| Crystal | Space group | System | Method | Remark | Result |
|---|---|---|---|---|---|
| 4H-SiC | No. 186 | B_Si–Mg_Si center, 4H polytype, charge 0, C1 symmetry, local vibrational mode: the 3rd highest of 3, mostly of atoms other than the defect's B, in a phonon gap | r2SCAN | the ground state's spin is unsure | fractional contribution to the mode kinetic energy from a C neighbour 1.67 Å away from the B of the defect 0.37; fractional contribution to the mode kinetic energy from a C neighbour 1.79 Å away from the B of the defect 0.09; fraction of the mode's kinetic energy localized on the defect's B atom 0.08; fractional contribution to the mode kinetic energy from a C neighbour 1.75 Å away from the B of the defect 0.08; fraction of the mode's kinetic energy on a nearby C atom 0.04; fraction of the mode's kinetic energy on a nearby Mg atom 0.03 |
| GaN | - | Si_Ga–V_Ga center, charge -1, C1 symmetry, local vibrational mode: the 3rd highest of 6 found about its light atoms, mainly a stretch of N-Si | r2SCAN | the defect has a further local mode, which wasn't calculated; may lie within the host's longitudinal optical band | squared amplitude of the normalised mass-weighted eigenvector on one N atom at a distance of 1.80 Å from the defect Si 0.33; fraction of the mode's kinetic energy localized on the defect's Si atom 0.13; fraction of the mode's kinetic energy on a nearby N atom (larger contribution of 2 such atoms) 0.10; squared amplitude of the normalised mass-weighted eigenvector on one N atom at a distance of 1.79 Å from the defect Si 0.07; fraction of the mode's kinetic energy on a nearby N atom (smaller contribution of 2 such atoms) 0.05 |
| cubic Y2O3 | Ia-3 | Ca on Y's site next to N on O's site, charge +2, C1 symmetry, local vibrational mode: the only one, mainly a stretch of O-N | r2SCAN | - | fraction of the mode's kinetic energy localized on the defect's N atom 0.54; squared amplitude of the normalised mass-weighted eigenvector on one O atom at a distance of 1.27 Å from the defect N 0.46; angle of the mode eigenvector to a ⟨110⟩ axis at the defect's nitrogen atom 6 degrees |
| alpha-quartz GeO₂ | No. 152 | Hf_Ge–P_Ge center, charge +1, C1 symmetry, local vibrational mode: the 9th highest of 9, in a phonon gap | r2SCAN | - | proportion of the vibrational mode's kinetic energy carried by an O neighbour 1.55 Å away from the P of the defect (lesser share of 2 such neighbours) 0.07 |
| InP | - | N_P–V_P center, charge -1, C1 symmetry, local vibrational mode: the 2nd highest of 3 | r2SCAN | - | fraction of the mode's kinetic energy localized on the defect's N atom 0.94; angle of the mode eigenvector to a ⟨110⟩ axis at the defect's nitrogen atom 11 degrees |